Calculated properties

Na2LiAlH6 in Fm-3m, +2% uniaxial strain along [110] / GGA-PBEsol / theoretical band gap 2.44 eV
W4S5Se3 in Pm, Pm order with 35% unlike pairs / GW (G0W0@PBE) / theoretical band gap 1.22 eV
TiGe3C4 in P3m1, on the lattice of TiSi3C4 / rSCAN / theoretical band gap 1.26 eV
10H-ZnS in P63mc / HSE06@PBE / theoretical band gap 3.42 eV; vs expt.: ZnS (zincblende, F-43m): band gap = 3.7 eV (300 K)
Sr2HfSnO6 in P4/m / GGA-PBEsol / theoretical band gap 3.57 eV
NaBa3Ru2O9 in P63/mmc / WC (remark: not the ground state) / theoretical band gap 0.00 eV
SnSi3Ge4 in Amm2, at 4 GPa / PW91 (remark: doubtful: so small a gap may close between the k-points) / theoretical band gap 0.06 eV
In2GaAlO6 in P-6m2, at 4 GPa / GW (G0W0@PBEsol) / theoretical band gap 3.98 eV
TiGeO4 in Cmmm, biaxial ε_∥ = -0.8%, (001) plane / GGA-PBEsol / theoretical band gap 1.15 eV
NbWSe4 in C2/m, +1% biaxial strain in the (100) plane / vdW-DF2 / theoretical band gap 0.00 eV
LiSc2Ga2 in P4/mbm, under biaxial strain of +2.4% in the (100) plane, other dimensions fixed / r²SCAN / theoretical band gap 0.00 eV
Pt2Pd4Ge2Si in Pm / GGA-PBE / theoretical band gap 0.00 eV